MgGeBi2 (P-1, No. 2)
functional: r2SCAN+rVV10
density: 7.25 g/cm³
energy above competing phases: 75 meV/atom
cohesive energy: 2.80 eV/atom
states at Fermi level: 0.18 per eV per atom

CoPd5 (P4/mmm, No. 123)
functional: r2SCAN
density: 11.39 g/cm³
energy above competing phases: 10 meV/atom
cohesive energy: 4.22 eV/atom
states at Fermi level: 1.18 per eV per atom

Ni7(TeO3)6Cl2 (R-3, No. 148)
functional: r2SCAN+U
density: 5.22 g/cm³
energy above competing phases: -2 meV/atom

Zn2BeO3 (P21/c, No. 14)
functional: r2SCAN
density: 5.10 g/cm³
energy above competing phases: 59 meV/atom
cohesive energy: 4.57 eV/atom

CaCoBH (P4/nmm, No. 129)
functional: r2SCAN
density: 3.69 g/cm³
energy above competing phases: 25 meV/atom
cohesive energy: 4.28 eV/atom
states at Fermi level: 0.20 per eV per atom

Y4InAl3 (P4/mmm)
functional: r2SCAN
density: 4.74 g/cm³
energy above competing phases: 58 meV/atom
cohesive energy: 4.19 eV/atom
states at Fermi level: 0.33 per eV per atom

La3Ni (Cmcm, No. 63)
functional: r2SCAN
density: 6.32 g/cm³
cohesive energy: 4.24 eV/atom
states at Fermi level: 0.775 per eV per atom

Ca2PdZrO6 (C2/m, No. 12)
functional: r2SCAN
density: 5.20 g/cm³
energy above competing phases: 50 meV/atom
cohesive energy: 5.69 eV/atom

Mg2Mn2SnSb (P4mm)
functional: r2SCAN
density: 5.27 g/cm³
energy above competing phases: 28 meV/atom
cohesive energy: 2.86 eV/atom
states at Fermi level: 0.19 per eV per atom

Fe4VSe5 (P21/m)
functional: r2SCAN+rVV10
density: 5.45 g/cm³
energy above competing phases: 53 meV/atom
cohesive energy: 4.29 eV/atom
states at Fermi level: 0.20 per eV per atom

Nb12O29 (C2/m, No. 12)
functional: r2SCAN
density: 4.55 g/cm³
energy above competing phases: -7 meV/atom
cohesive energy: 6.77 eV/atom
states at Fermi level: 0.16 per eV per atom

ZrMnB4 (Pbam, No. 55)
functional: r2SCAN
density: 5.86 g/cm³
cohesive energy: 6.32 eV/atom
states at Fermi level: 0.25 per eV per atom

cubic La2O3 (Ia-3), no spin
functional: r2SCAN
density: 5.88 g/cm³
cohesive energy: 6.96 eV/atom
expt.: La2O3 (P-3m1): cohesive energy = 7.04 eV per atom; La2O3 (cubic, Ia-3): density = 5.898 g/cm³

CsFe12Si16O48 (P2, No. 3)
functional: r2SCAN+U+rVV10
density: 3.40 g/cm³
energy above competing phases: 31 meV/atom

Sc2Au3P4 (P21/c, No. 14)
functional: r2SCAN+rVV10
density: 7.26 g/cm³
energy above competing phases: 79 meV/atom
cohesive energy: 4.52 eV/atom
states at Fermi level: 0.13 per eV per atom

Ag2ZnSnS3 (I-42m, No. 121)
functional: r2SCAN+rVV10
density: 5.62 g/cm³
energy above competing phases: 61 meV/atom
cohesive energy: 3.40 eV/atom
states at Fermi level: 0.24 per eV per atom

Sc2MoN4 (P21212, No. 18)
functional: r2SCAN
density: 5.07 g/cm³
energy above competing phases: 104 meV/atom
cohesive energy: 6.03 eV/atom

Lu2FeCoC2 (P42/mcm)
functional: r2SCAN
density: 9.32 g/cm³
energy above competing phases: 35 meV/atom
cohesive energy: 5.92 eV/atom
states at Fermi level: 0.11 per eV per atom

LiMgMn3Si8B48 (Pm, No. 6)
functional: r2SCAN
density: 2.77 g/cm³
cohesive energy: 5.79 eV/atom
states at Fermi level: 0.092 per eV per atom

CsFeMoO5 (P31, No. 144)
functional: r2SCAN
density: 3.55 g/cm³
energy above competing phases: 55 meV/atom
cohesive energy: 5.17 eV/atom

Mn2SiTe4 (P-4m2, No. 115)
functional: r2SCAN+rVV10
density: 5.20 g/cm³
energy above competing phases: 74 meV/atom
cohesive energy: 3.41 eV/atom

La2AlSe5 (Pm), no spin
functional: r2SCAN+rVV10
density: 5.56 g/cm³
cohesive energy: 4.99 eV/atom

CoPd5CuGaS2 (I-4m2, No. 119)
functional: r2SCAN
density: 8.93 g/cm³
energy above competing phases: 158 meV/atom
cohesive energy: 4.06 eV/atom
states at Fermi level: 0.26 per eV per atom

YCr2Si2C (P4/mmm, No. 123)
functional: PBEsol
density: 5.45 g/cm³
energy above competing phases: -22 meV/atom
states at Fermi level: 0.77 per eV per atom